Computed values

crystal & space group & system & functional & remark & result \\
\hline
gas-phase oxidative addition of CH$_3$OH to the acetylacetonate complex Rh(C$_2$H$_4$)(acac), yielding RhH(C$_2$H$_4$)(CH$_3$O)(acac) & - & acac: acetylacetonate & transition-state theory with Eckart tunneling on ωB97M-V//ωB97X-D3(BJ) & this method missed its lab check on rates; may be far slower at low pressure & log10 of the reaction probability per collision (100 °C, high-pressure limit) -7.6; log10 of the reaction probability per collision (200 °C, high-pressure limit) -7.2; log10 of the reaction probability per collision (300 °C, high-pressure limit) -6.9; log10 of the reaction probability per collision (400 °C, high-pressure limit) -6.7 \\
monoclinic hafnium oxide & - & pair made of a Lu dopant on a Hf site and a Ta dopant on a Hf site, charge +1, spin 1/2, about C1 symmetry, nucleus: Ta with 7 O at 1.91 to 2.21 Å, part of the defect, 3.71 Å from the atom with the most spin & DD-PBE0 on HSE06 geometries & - & net spin on the atom (in its Voronoi cell) -0.001 electrons \\
amorphous In-Ga-Zn-O (In:Ga:Zn = 1:3:2) & - & O atom (bonded to 2 In and 2 Ga; 3.18 Å from the defect) at an O vacancy holding one H (charge +1; as H on metal; the missing O was bonded to 2 Ga and 1 Zn; nearest metals Ga at 1.8 Å, Ga at 1.9 Å, Zn at 2.2 Å, Ga at 2.9 Å and Zn at 3.4 Å) & r2SCAN meta-GGA & not checked against measurements; a learned potential made the glass; without the cell's charged background, about 0.2 eV higher per unit of positive charge; with the core hole its sign may differ & initial-state O 1s binding-energy shift (relative to its element's mean in the defect-free film) 0.50 eV; initial-state O 1s binding-energy shift (relative to the same atom without the defect) 0.11 eV \\
ZrN (zirconium nitride) & No. 225 & Mg dopant on a Zr site, chemical potentials bounded by the elemental phases or spontaneous vacancy formation, competing compounds not considered & RPBE on r²SCAN geometries & not checked against measurements & solution energy (Zr-rich, Mg from bulk Mg) 0.79 eV; solution energy (N-rich, Mg from bulk Mg) -1.18 eV \\
(100)-oriented Si$_{0.5}$Ge$_{0.5}$ in the 2×1 dimer reconstruction with one chemisorbed H at every dimer atom & - & C atom (in C4H10AlO; bonded to H, O and 2 C) of the adsorbed product of the step Si-H* + AlMe2(OiPr) → Si-AlMe(OiPr)* + CH4, coverage 0.82 × 10¹⁴ cm⁻² & PBEsol ΔSCF on r²SCAN+rVV10 geometries & its lab check passed, but had no case like this; one random arrangement of the alloy; the product may have lower forms & core-level C 1s binding energy (from the vacuum level of the adsorbate-free surface, calibrated to one measured line) 290.85 eV \\
hydroxylated bixbyite In2O3(111), with 3.4 bridging OH per nm² & - & surface In atom (bonded to 5 O, and to F of the adsorbate; 1.4 Å below the adsorbate-free surface's top heavy atom; one of 2 alike) beside the adsorbed product of the step O-H* + WF6 → O-WF5* + HF, coverage 0.56 per nm² & r²SCAN+rVV10 & the product may have lower forms & shortest bond length In-O 2.10 Å; longest bond length In-O 2.29 Å; bond length In-F (to the adsorbate) 2.33 Å \\
(110) MgF$_2$ surface & - & ligand transfer F* + BCl3 → Cl* + BFCl2, which hands Cl to a top Mg atom (originally bonded to 5 F), periodic surface cell, 1.58 nm² in area & RPBE//r²SCAN+rVV10 & not checked against measurements & energy of the most strongly bound state found (relative to the separated reactants) 0.03 eV \\
GaAs (gallium arsenide) & No. 216 & C_Ga at the Ga core of the vacancy-type Frank partial dislocation, b = 1/3⟨111⟩, ξ = ⟨110⟩, SF plane (111), best core geometry from the search, supercell length 16.0 Å per defect along the line & HSE06 on r²SCAN geometries & the same calculation in r2SCAN missed its lab check in Si; includes the potential of a charged line, which depends on the cell & binding energy to the dislocation (positive if they attract, Fermi level 0.1 eV above the valence band) 1.43 eV; binding energy to the dislocation (positive if they attract, Fermi level 1.22 eV above the valence band) 2.78 eV \\
TiSi$_2$ (titanium disilicide) & No. 63 & Ir dopant on a Ti site & optB86b-vdW on r²SCAN geometries & not checked against measurements & solution energy (against bulk Ir and bulk Ti) 2.41 eV \\
amorphous In-Ga-Zn-O (In:Ga:Zn = 3:1:2) & - & Ga atom (bonded to 4 O; 4.00 Å from the defect) at interstitial H (charge -1; as H on metal; nearest metals Zn at 1.6 Å, Zn at 1.8 Å, Zn at 3.0 Å, Zn at 3.6 Å and Ga at 3.7 Å) & r2SCAN meta-GGA & such values missed their lab check; a learned potential made the glass; usually not the lowest form at this charge; includes a lasting rearrangement of the glass & quadrupole coupling C_Q of ⁷¹Ga -14.7 MHz; field-gradient asymmetry η 0.79 \\
an O vacancy with added S near the interface of amorphous ZrO2 on amorphous Al2O3 & - & 0.1 Å into the amorphous Al2O3 from interface 1 & HSE06 hybrid DFT & one site in one model; this method missed its lab check & isotropic S-33 hyperfine coupling of the atom with the most spin (charge state +1) 51.8 MHz \\
In_Si point defect close to the interface of amorphous SiO$_2$ on amorphous InGaZnO$_4$ & - & a-SiO$_2$ side, 5.8 Å from interface 2, site with 4 O nearest neighbors & HSE06 hybrid DFT & one site in one model; involves a charge at which the stack's own anions bond to each other; not converged with the cell's size; this method missed its lab check & transition level above valence band of amorphous InGaZnO4 (+2/+1) 1.35 eV; transition level below conduction band of amorphous InGaZnO4 (+2/+1) 1.28 eV; transition level above valence band of amorphous SiO2 (+2/+1) 2.12 eV; transition level below conduction band of amorphous SiO2 (+2/+1) 5.35 eV; transition level above valence band of amorphous InGaZnO4 (+1/-1) 1.52 eV; transition level below conduction band of amorphous InGaZnO4 (+1/-1) 1.10 eV \\
amorphous Al2O3 with 7.2 OH per nm² & - & band of the Al-O stretch of OH bonded to Al (mixed with the motion of the slab's own bonds; the higher in wavenumber of 2 such; one mode per cell) at the reacting site before the step O-H* + HfCl4 → O-HfCl3* + HCl, 1.1 nm² cell & r²SCAN+rVV10 & one small patch, and a learned potential made the glass; other bonds also changed, which the equation doesn't show & mean length of the stretching bonds 1.716 Å; Cartesian force constant between the bond's two atoms (along the bond) 21.6 eV/Å²; share of the named motion in the band 65 % \\
amorphous In-Ga oxide (In:Ga = 1:5) & - & Ga atom (bonded to 5 O; to 4 O without the defect; 3.64 Å from the defect) at an O vacancy (charge +2; the missing O was bonded to 3 Ga; nearest metals Ga at 1.8 Å, Ga at 1.9 Å, Ga at 3.3 Å, Ga at 3.5 Å and Ga at 3.6 Å) & HSE06 on r²SCAN geometries & such values missed their lab check; a learned potential made the glass; includes a lasting rearrangement of the glass & quadrupole coupling C_Q of ⁷¹Ga 12.2 MHz \\
silicon-I & - & pair made of an Au substitutional and a Sb substitutional, charge -1, spin 1/2, about Cs symmetry, nucleus: Si with 3 Si at 2.32 to 2.33 Å and 1 Au at 2.35 Å, 2.35 Å from the atom with the most spin & HSE06 hybrid DFT & rough, as it's sensitive to the k-mesh; the isotropic part lacks core polarization & principal ²⁹Si hyperfine value (smallest in size) 19.9 MHz; principal ²⁹Si hyperfine value (middle in size) 20.6 MHz; principal ²⁹Si hyperfine value (largest in size) 21.7 MHz \\
IrO$_2$ (iridium oxide) & No. 136 & bound Cl–vacancy pair, with the vacancy on the O site, & RPBE on rescaled r²SCAN geometries & not checked against measurements & log10 of the vacancies per host atom needed to trap half of the Cl (100 °C) -82.0; log10 of the vacancies per host atom needed to trap half of the Cl (400 °C) -45.3; log10 of the vacancies per host atom needed to trap half of the Cl (800 °C) -28.2 \\